First-principles data

We ran AM05 on AgAsO₂ [P4mm] (under 1.5 GPa) and found that its V/N is 12.7 A^3/atom.
We ran LDA+SOC on WMoSe₂Te₂ [P3m1] (remark: doubtful: it includes the strain energy of another functional's geometry) and found that its formation energy per atom is -0.38 eV atom⁻¹.
We ran PET-OMat-S (machine-learned potential) on Ga6AlSb7 [Cm] and found that its lowest optical-branch frequency at the BZ center (negative for an imaginary mode) is 49.41 cm^-1.
When Hf₂ZrSnO₈ [P4̄2m] is calculated with PBE, the effective mass of electrons is 0.76 m₀.